crystal  symmetry  case  functional  result
AuInSn  P4₂/mmc  -  PET-MAD-S 1.6 (machine-learned potential)  bulk elastic modulus 64 GPa
La₃LuO₆  P3m1  at 10 GPa  CHGNet 0.3.0 (machine-learned potential)  average volume per atom 15 Å³ per atom
Pb₃Ge₂Si  P3m1  -  HSE06  density of states within about 0.2 eV of the Fermi energy 0.085 states/eV per atom
WRuIrRh  Pmmm  -  HSE06  formation energy -0.3 eV atom⁻¹